DFT results

ScTeCl (Pmmn) / rev-vdW-DF2 / volume per atom 28 Å3/atom